RPBE + a wind-force scattering model gives the jump of one host Zr atom into a neighboring Zr vacancy in Zr2Si in I4/mcm (3.38 Å jump with fractional vector -0.32, 0, -0.5) (remark: the same calculation in r2SCAN missed its lab check; not relaxed in its magnetic state; the calculated sign isn't robust; its sign is often wrong in transition metals) an electromigration wind-force coefficient K, Z*_wind × ρ, with j parallel to the jump vector (negative = force in the direction of electron flow) of 105 μΩ cm. r²SCAN + a wind-force scattering model predicts that the vacancy-mediated jump of one Pd solute atom into an adjacent vacant Mo site in Mo in Im3̄m (jump distance 2.73 Å, fractional displacement (0.5, 0.5, 0.5)) (remark: this method missed its lab check; its sign is often wrong in transition metals) has an electromigration wind-force coefficient K, Z*_wind × ρ, with j parallel to the jump vector (negative = force in the direction of electron flow) of -145 μΩ cm. RPBE + a wind-force scattering model predicts that the hop of a host Ti atom into an adjacent Ti vacancy in TiSi₂ in Fddd (hop distance 3.19 Å, Δx, Δy, Δz = 0.25, 0.25, -0.25 (fractional), lattice parameters ordered a < b < c) (remark: the same calculation in r2SCAN missed its lab check; its sign is often wrong in transition metals) has an electromigration wind-force coefficient K, Z*_wind × ρ, with j parallel to the jump vector (negative = force in the direction of electron flow) of -400 μΩ cm. RPBE + a wind-force scattering model gives the hop of a host Si atom into an adjacent Si vacancy in Ru₂Si in Pnma (jump distance 3.25 Å, fractional displacement (0.4, -0.5, 0.2)) (remark: the same calculation in r2SCAN missed its lab check; its sign is often wrong in transition metals) an electromigration wind-force coefficient K, Z*_wind × ρ, with j parallel to the jump vector (negative = force in the direction of electron flow) of 153 μΩ cm. LAK + a wind-force scattering model predicts that the hop of a host Cu atom into an adjacent Cu vacancy in Cu in Fm3̄m (jump distance 2.53 Å, fractional displacement (0, 0.5, 0.5)) (remark: the same calculation in r2SCAN missed its lab check) has an electromigration wind-force coefficient K, Z*_wind × ρ, with j parallel to the jump vector (negative = force in the direction of electron flow) of -59 μΩ cm. RPBE + a wind-force scattering model gives the jump of one solute Ag atom into a neighboring Ru vacancy in Ru in P63/mmc (2.7 Å jump with fractional vector 1, 1, 0) (remark: the same calculation in r2SCAN missed its lab check; the calculated sign isn't robust; its sign is often wrong in transition metals) an electromigration wind-force coefficient K, Z*_wind × ρ, with j parallel to the jump vector (negative = force in the direction of electron flow) of -2 μΩ cm. RPBE + a wind-force scattering model gives the hop of a host Cu atom into an adjacent Cu vacancy in CuAl in C2/m (Cu(2a) → Cu(4i) jump, d = 2.54 Å, fractional displacement (0.26, 0, 0.24), 4i site with nearest neighbor Al at 2.38 Å, β = 125°) (remark: the same calculation in r2SCAN missed its lab check) an electromigration wind-force coefficient K, Z*_wind × ρ, with j parallel to the jump vector (negative = force in the direction of electron flow) of -88 μΩ cm. RPBE + a wind-force scattering model gives the vacancy-mediated jump of one In solute atom into an adjacent vacant Ag site in Ag in Fm3̄m (jump distance 2.9 Å, fractional displacement (0, 0.5, 0.5)) (remark: the same calculation in r2SCAN missed its lab check) an electromigration wind-force coefficient K, Z*_wind × ρ, with j parallel to the jump vector (negative = force in the direction of electron flow) of -279 μΩ cm. r²SCAN + a wind-force scattering model predicts that the jump of one host Si atom into a neighboring Si vacancy in MoSi2 in I4/mmm (2.63 Å jump with fractional vector -0.5, -0.5, -0.17) (remark: this method missed its lab check; the scattering model may not suit this case; may be far off, as the crystal has few carriers; its sign is often wrong in transition metals) has an electromigration wind-force coefficient K, Z*_wind × ρ, with j parallel to the jump vector (negative = force in the direction of electron flow) of 43 μΩ cm, a K (= ρ·Z_wind, j ∥ c, negative along the electron flow) of 141 μΩ cm and an electromigration wind-force coefficient K, Z*_wind·ρ, current ⊥ c (negative when the force is along the electron flow) of 9 μΩ cm. PBEsol + a wind-force scattering model gives the vacancy-mediated jump of one Rh solute atom into an adjacent vacant W site in W in Im3̄m (jump distance 2.74 Å, fractional displacement (0.5, 0.5, 0.5)) (remark: the same calculation in r2SCAN missed its lab check; its sign is often wrong in transition metals) an electromigration wind-force coefficient K, Z*_wind × ρ, with j parallel to the jump vector (negative = force in the direction of electron flow) of -333 μΩ cm. r²SCAN + a wind-force scattering model predicts that the hop of a host Zr atom into an adjacent Zr vacancy in Al₃Zr in I4/mmm (ZrAl3-type (D0_23), jump distance 4 Å, fractional displacement (0, -1, 0)) (remark: this method missed its lab check; may depend on the cell's size; the crystal distorts easily, so it may depend on the cell; another atom leaves its site on the way; its sign is often wrong in transition metals; the jump passes through an intermediate minimum) has an electromigration wind-force coefficient K, Z*_wind × ρ, with j parallel to the jump vector (negative = force in the direction of electron flow) of -317 μΩ cm. RPBE + a wind-force scattering model predicts that the vacancy-mediated jump of one Ti solute atom into an adjacent vacant Au site in Au in Fm3̄m (jump distance 2.92 Å, fractional displacement (0, 0.5, 0.5)) (remark: the same calculation in r2SCAN missed its lab check; the functionals differ widely; not relaxed in its magnetic state) has an electromigration wind-force coefficient K, Z*_wind × ρ, with j parallel to the jump vector (negative = force in the direction of electron flow) of -494 μΩ cm.